Calculated properties

| Formula | Case | Functional | Remark | Result |
|---|---|---|---|---|
| reaction of gaseous Ta((CH3)3CN)(N(CH3)2)3 and SiHCl3 to Ta((CH3)3CN)(N(CH3)2)2(SiCl3) plus HN(CH3)2 | - | ωB97M-V//ωB97X-D3(BJ) | - | Eckart tunneling coefficient of the highest-lying transition state at 100 °C 2.6; Eckart tunneling coefficient of the highest-lying transition state at 200 °C 1.8; Eckart tunneling coefficient of the highest-lying transition state at 300 °C 1.5; Eckart tunneling coefficient of the highest-lying transition state at 400 °C 1.4 |
| the reaction Al(C2H5)Cl2* → Al(C2H5)Cl* + Cl* on Al-terminated Ni2Al3(10-11) | - | harmonic transition-state theory on optB88-vdW//rev-vdW-DF2 | the same calculation in rev-vdW-DF2 missed its lab check on barriers | lg(k_fwd/s⁻¹) at 200 °C 9.2; lg(k_fwd/s⁻¹) at 300 °C 9.9; lg(k_fwd/s⁻¹) at 400 °C 10.4; 300 °C reverse rate constant per site at unit coverages, log10(k/s⁻¹) 11.4; log10 of the reactive uptake coefficient per gas-surface collision at T = 300 °C 0.0 |
| interfacial diffusion of Ti at the Cu(111)/TaN(0001) coincidence interface with N-terminated WC-type TaN | matched at 4:3 surface cells, rotated by 30°, TaN strained by -0.6% and -0.6% | RPBE | the same calculation in r2SCAN missed its lab check; an idealized interface | substitutional Ti energy relative to the most stable Ti site there 0.05 eV; substitutional titanium–copper vacancy pair energy relative to the most stable titanium state there 0.00 eV |
| aqueous Si(OSiH3)F2-OSiH3 + F⁻ reaction (Si–O cleavage, SiO2 cluster model) | 4 further explicit waters, etchant at 1 mol/L, associative path | LC-ωPBE-D3(BJ)/SMD//B3LYP-D4 | this method missed its lab check; the change with temperature is unreliable | log10 of the pseudo-first-order Eyring rate constant per bond in s⁻¹ at 80 °C and 1 mol/L etchant 4.7 |